Simulation summary

crystal; system; theory; remark; lower bound on the imaginary frequency of the transition state [cm-1]
NH₂/NH₃-terminated AlN(0001), with NH₂ on 3/4 and NH₃ on 1/4 of the topmost Al atoms; reaction N-H* + MoCp2H2 → N-MoH(C5H5)2* + H2 (MoCp2H2 = bis(cyclopentadienyl)dihydridomolybdenum), 1.00 nm² cell; r²SCAN+rVV10; the polar slab has an unscreened field; 916